## W self-diffusion (bulk)
r²SCAN results
remark: this method missed its lab check
activation energy including any defect formation: 5.48 eV

## Co diffusion along the Σ7 (21-30)[0001] symmetric tilt grain boundary in hcp Ru
RPBE results
remark: the same calculation in r2SCAN missed its lab check; may depend on the cell's width
activation energy including any defect formation (along [0001]): 1.99 eV
activation energy in the easiest direction minus the bulk's: -2.59 eV
activation energy in the easiest direction minus the bulk's, plus the segregation energy: -3.01 eV

## in-plane Si diffusion at the Rh(111)/TiN(111) coincidence interface (N-terminated TiN), commensurate 16:13 interface supercell, rotated 13.9°, TiN strained -0.4%/-0.4%
GGA-PBEsol results
remark: the same calculation in r2SCAN missed its lab check; an idealized interface
activation energy including any defect formation (along [-101]): 2.29 eV
activation energy including any defect formation (along [1-21]): 2.29 eV
activation energy in the easiest direction minus the bulk's: -0.95 eV
activation energy in the easiest direction minus the bulk's, plus the segregation energy: -1.14 eV

## intergranular diffusion of O in fcc Cu along the (321)[-111] symmetric tilt CSL boundary (Σ7)
r²SCAN results
remark: this method missed its lab check
activation energy including any defect formation (along [-111]): 0.57 eV
activation energy including any defect formation (along [1-45]): 0.57 eV
activation energy in the easiest direction minus the bulk's: -0.02 eV
activation energy in the easiest direction minus the bulk's, plus the segregation energy: -0.93 eV

## O diffusion in bulk fcc Au
GGA-PBEsol results
remark: the same calculation in r2SCAN missed its lab check
activation energy including any defect formation: 0.62 eV

## tungsten diffusion in bulk face-centered cubic iridium
r²SCAN results
remark: this method missed its lab check
activation energy including any defect formation: 4.87 eV

## Sc diffusion along the Σ11 (113)[1-10] symmetric tilt grain boundary in fcc Rh
RPBE results
remark: the same calculation in r2SCAN missed its lab check
activation energy including any defect formation (along [1-10]): 2.24 eV
activation energy including any defect formation (along [33-2]): 2.89 eV
activation energy in the easiest direction minus the bulk's: -1.00 eV
activation energy in the easiest direction minus the bulk's, plus the segregation energy: -1.24 eV

## Cl diffusion along a Σ9 symmetric tilt grain boundary in bcc Mo with (221) boundary plane and [1-10] tilt axis
GGA-PBEsol results
remark: the same calculation in r2SCAN missed its lab check
activation energy including any defect formation (along [1-10]): 1.86 eV
activation energy including any defect formation (along [11-4]): 2.06 eV
activation energy in the easiest direction minus the bulk's: -1.30 eV
activation energy in the easiest direction minus the bulk's, plus the segregation energy: -3.37 eV

## Ti diffusion along the coincidence interface of Ru(0001) with Ta-terminated WC-type TaN(0001), commensurate 16:13 interface supercell, rotated 13.9°, TaN strained 2.2%/2.2%
r²SCAN results
remark: this method missed its lab check; an idealized interface
activation energy including any defect formation (along [2-1-10]): 3.69 eV
activation energy including any defect formation (along [01-10]): 3.69 eV
activation energy in the easiest direction minus the bulk's: -1.37 eV
activation energy in the easiest direction minus the bulk's, plus the segregation energy: -1.58 eV

## Si self-diffusion along the Σ5 (310)[001] symmetric tilt grain boundary in diamond-cubic Si, Q = 0
GGA-PBEsol results
remark: not checked against measurements
activation energy including any defect formation (along [001]): 2.86 eV
activation energy including any defect formation (along [1-30]): 2.56 eV

## N diffusion along the Si-terminated 3C-SiC(111)/Ir(111) coincidence interface, commensurate 4:3 interface supercell, rotated 30°, SiC strained 1.9%/1.9%
r²SCAN results
remark: this method missed its lab check; an idealized interface
activation energy including any defect formation (along [-101]): 1.91 eV
activation energy including any defect formation (along [1-21]): 1.91 eV
activation energy in the easiest direction minus the bulk's: -0.35 eV
activation energy in the easiest direction minus the bulk's, plus the segregation energy: -2.13 eV

## Cu transport along the Σ5 (001) twist grain boundary in fcc Al
GGA-PBEsol results
remark: the same calculation in r2SCAN missed its lab check; may depend on the cell's width
activation energy including any defect formation (along [310]): 0.87 eV
activation energy including any defect formation (along [-130]): 0.80 eV
activation energy in the easiest direction minus the bulk's: -0.54 eV
activation energy in the easiest direction minus the bulk's, plus the segregation energy: -0.82 eV

## Al self-diffusion along the coincidence interface of Al(111) with N-terminated TiN(111), commensurate 13:12 interface supercell, rotated 16.1°, TiN strained -1.7%/-1.7%
RPBE results
remark: the same calculation in r2SCAN missed its lab check; an idealized interface; the clean interface may be only metastable
activation energy including any defect formation (along [-101]): 0.79 eV
activation energy including any defect formation (along [1-21]): 0.79 eV
activation energy in the easiest direction minus the bulk's: -0.45 eV